DFT-r2SCAN predicts that MgIrNbO6 in P42nm has an electric field gradient Vzz at Ir of 25.0 ×10²¹ V/m² and an Ir quadrupolar asymmetry parameter ηQ of 0.22.
DFT-r2SCAN gives MgNbIr2 in I4/mmm an electric field gradient Vzz at Ir of 8.00 ×10²¹ V/m², an Ir quadrupolar asymmetry parameter ηQ of 0.00, an abs(CQ) for Ir of 158 MHz and a max. NQR freq. (Ir) of 78.9 MHz.
DFT-r2SCAN predicts that the samarium iridium oxide Sm3IrO7 in Pm has an electric field gradient Vzz at Ir of 27.7 ×10²¹ V/m², an Ir quadrupolar asymmetry parameter ηQ of 0.82, an abs(CQ) for Ir of 546 MHz and a max. NQR freq. (Ir) of 302 MHz.
r2SCAN+rVV10 predicts that the lanthanum platinum telluride La2Pt2Te in P4/mbm has an electric field gradient Vzz at Pt of 26.6 ×10²¹ V/m² and a Pt quadrupolar asymmetry parameter ηQ of 0.44.
DFT-r2SCAN gives intermetallic NiRhPtZn in I-4m2 an electric field gradient Vzz at Pt of 11.2 ×10²¹ V/m² and a Pt quadrupolar asymmetry parameter ηQ of 0.00.
DFT-r2SCAN predicts that intermetallic LaAu2Ga2Sn in P-3m1 has an electric field gradient Vzz at Au of 13.3 ×10²¹ V/m² and an Au quadrupolar asymmetry parameter ηQ of 0.00.
DFT-r2SCAN predicts that CaLaIrGa in Amm2 has an electric field gradient Vzz at Ir of -28.4 ×10²¹ V/m², an Ir quadrupolar asymmetry parameter ηQ of 0.65, an abs(CQ) for Ir of 560 MHz and a max. NQR freq. (Ir) of 299 MHz.
DFT-r2SCAN predicts that LaAuZn2Ge in I4mm has an electric field gradient Vzz at Au of -7.98 ×10²¹ V/m² and an Au quadrupolar asymmetry parameter ηQ of 0.00.
DFT-r2SCAN predicts that intermetallic Fe2IrPt2 in Immm has an electric field gradient Vzz at Ir of 13.9 ×10²¹ V/m², an Ir quadrupolar asymmetry parameter ηQ of 0.91, an abs(CQ) for Ir of 273 MHz and a max. NQR freq. (Ir) of 155 MHz.
r2SCAN+rVV10 predicts that Cs2HgSn3Br8 in R3m has an electric field gradient Vzz at Hg of -6.30 ×10²¹ V/m², a Hg quadrupolar asymmetry parameter ηQ of 0.00, an abs(CQ) for Hg of 58.9 MHz and a max. NQR freq. (Hg) of 29.5 MHz.
DFT-r2SCAN gives intermetallic SrIrSn in C2/m an electric field gradient Vzz at Ir of 26.3 ×10²¹ V/m² and an Ir quadrupolar asymmetry parameter ηQ of 0.24.
r2SCAN+rVV10 gives intermetallic Ba6PdIn in C2/m an electric field gradient Vzz at Pd of -1.47 ×10²¹ V/m², a Pd quadrupolar asymmetry parameter ηQ of 0.73, an abs(CQ) for Pd of 23.5 MHz, a max. NQR freq. (Pd) of 6.50 MHz, an electric field gradient Vzz at In of -6.92 ×10²¹ V/m² and an In quadrupolar asymmetry parameter ηQ of 0.14.
DFT-r2SCAN predicts that intermetallic Ca2Au3Zn6 in P-62m has an electric field gradient Vzz at Au of -20.4 ×10²¹ V/m² and an Au quadrupolar asymmetry parameter ηQ of 0.71.
DFT-r2SCAN predicts that Ba8MgAg2 in Cm has an electric field gradient Vzz at Mg of -0.75 ×10²¹ V/m², a Mg quadrupolar asymmetry parameter ηQ of 0.13, an abs(CQ) for Mg of 3.61 MHz, a max. NQR freq. (Mg) of 1.08 MHz, an electric field gradient Vzz at Ag of -4.71 ×10²¹ V/m² and an Ag quadrupolar asymmetry parameter ηQ of 0.11.
DFT-r2SCAN gives intermetallic Ca4PtZn in C2/c an electric field gradient Vzz at Pt of -12.9 ×10²¹ V/m² and a Pt quadrupolar asymmetry parameter ηQ of 0.10.
DFT-r2SCAN predicts that Y6ScMg5 in Immm has an electric field gradient Vzz at Sc of -0.84 ×10²¹ V/m², a Sc quadrupolar asymmetry parameter ηQ of 0.03, an abs(CQ) for Sc of 4.46 MHz and a max. NQR freq. (Sc) of 0.956 MHz.
DFT-r2SCAN gives intermetallic PtCuAu in I4mm an electric field gradient Vzz at Au of 0.73 ×10²¹ V/m², an Au quadrupolar asymmetry parameter ηQ of 0.00, an abs(CQ) for Au of 9.60 MHz and a max. NQR freq. (Au) of 4.80 MHz.
DFT-r2SCAN predicts that the barium rhodium sulfide Ba6RhS in R-3 has an electric field gradient Vzz at S of -0.07 ×10²¹ V/m², a S quadrupolar asymmetry parameter ηQ of 0.00, an abs(CQ) for S of 0.111 MHz and a max. NQR freq. (S) of 0.056 MHz.
DFT-r2SCAN predicts that ScCoIr2Ga4 in R-3m has an electric field gradient Vzz at Ir of 1.17 ×10²¹ V/m², an Ir quadrupolar asymmetry parameter ηQ of 0.53, an abs(CQ) for Ir of 23.2 MHz and a max. NQR freq. (Ir) of 12.1 MHz.
DFT-r2SCAN gives IrSb2 in Pnnm an electric field gradient Vzz at Ir of 24.9 ×10²¹ V/m², an Ir quadrupolar asymmetry parameter ηQ of 0.31, an abs(CQ) for Ir of 492 MHz and a max. NQR freq. (Ir) of 250 MHz.
DFT-r2SCAN predicts that Sc3PtAl3Sn2 in P-62m has an electric field gradient Vzz at Pt of -4.06 ×10²¹ V/m² and a Pt quadrupolar asymmetry parameter ηQ of 0.00.
DFT-r2SCAN gives CeAu4Si2 in Cmmm an electric field gradient Vzz at Si of 1.36 ×10²¹ V/m².
DFT-r2SCAN predicts that intermetallic UPtGa5 in P4/mmm has an electric field gradient Vzz at Pt of -7.28 ×10²¹ V/m² and a Pt quadrupolar asymmetry parameter ηQ of 0.00.
DFT-r2SCAN gives Sc3PtGa2AlGe2 in Amm2 an electric field gradient Vzz at Pt of 3.43 ×10²¹ V/m² and a Pt quadrupolar asymmetry parameter ηQ of 0.67.